Calculated properties

We ran LDA on Na₂Cu₄S₃ [C2/m] (remark: doubtful: it includes the strain energy of another functional's geometry) and found that its ΔHf is -0.58 eV/atom.
When Ga₂AlP₂As [P3m1] is calculated with PBE, the ΔHf is -0.45 eV/atom.
We ran PW91 on Mg2ScNbO6 [P4/mmm] and found that its ΔHf is -2.46 eV/atom.
When Li₃Ag₃Sn₂ [Pmm2] is calculated with PBEsol+D3(BJ) (remark: doubtful: it includes the strain energy of another functional's geometry), the ΔHf is -0.29 eV/atom.
When TaNbS₅ [Pm] is calculated with LDA (remark: doubtful: it includes the strain energy of another functional's geometry), the ΔHf is -0.74 eV/atom.
We ran PET-OMat-S (machine-learned potential) on Co2Ni2SiGe [P-6m2] and found that its ΔHf is -0.30 eV/atom.
We ran r2SCAN on TiVC₂ [R3̄m] and found that its ΔHf is -0.83 eV/atom.
When Hf₂Ti₂TaN₅ [Imm2] is calculated with PBEsol, the ΔHf is -1.72 eV/atom.